InGa3S4 (R3m) by r2SCAN+D3(BJ) -> hole eff. mass (directional harmonic avg.) 0.449 mₑ
Ca2BiNbO6 (C2/m) by GGA-PBEsol -> hole eff. mass (directional harmonic avg.) 0.527 mₑ
fergusonite lutetium tantalate (C2/c), (001) in-plane biaxial strain of +1% by GGA-PBEsol -> hole eff. mass (directional harmonic avg.) 1.805 mₑ, strain energy Es 1.682 meV per atom, average of the two in-plane principal stresses (tension taken as positive) 2.542 GPa
CFN2Sc (Cmcm) by r2SCAN+SOC -> hole eff. mass (directional harmonic avg.) 0.780 mₑ
CaHHgP (P6_3mc) by MS-B86bl -> hole eff. mass (directional harmonic avg.) 0.598 mₑ
NbSe4Y (I4_1/a) by r²SCAN -> hole eff. mass (directional harmonic avg.) 0.838 mₑ
ZrTiO4 (zirconium titanate) (P-42_1m), uniaxially strained by -1% along [001] by r2SCAN+rVV10 -> hole eff. mass (directional harmonic avg.) 2.359 mₑ, strain energy Es 1.492 meV per atom, σ (uniaxial, tension positive) -3.993 GPa
Cd3Mg2Te5 (R3m), (0001) in-plane biaxial strain of +0.8% by DFT-LDA -> hole eff. mass (directional harmonic avg.) 0.219 mₑ
MgSe2Zn (R3m), (10-10) in-plane biaxial strain of +2.4% by GGA-PBEsol -> hole eff. mass (directional harmonic avg.) 0.322 mₑ, strain energy Es 7.612 meV per atom, average of the two in-plane principal stresses (tension taken as positive) 2.071 GPa
CdB2O4 (cadmium metaborate) (I4/m), at the lattice parameters of MgB2O4 by mTASK -> hole eff. mass (directional harmonic avg.) 1.374 mₑ
O6Sc3Y (R-3) by WC (remark: doubtful) -> hole eff. mass (directional harmonic avg.) 2.189 mₑ
SiH3Cl (monochlorosilane) (Cmc2_1) by r2SCAN+D3(BJ) (remark: doubtful) -> hole eff. mass (directional harmonic avg.) 1.589 mₑ
C3H6N8O6 (P-1) by HSE06+D3(BJ) (remark: doubtful) -> hole eff. mass (directional harmonic avg.) 5.265 mₑ
Ag2MnS4Sn (I-4) by HSE -> hole eff. mass (directional harmonic avg.) 0.743 mₑ, highest spin moment of any atom 4.466 μB
CH3Br (Cmc2_1) by rVV10 (remark: doubtful) -> hole eff. mass (directional harmonic avg.) 2.350 mₑ
B6CaO12Sr2 (R-3), at the lattice parameters of Ba2CaB6O12 by r²SCAN -> hole eff. mass (directional harmonic avg.) 2.980 mₑ, median energy of optical transitions 11.94 eV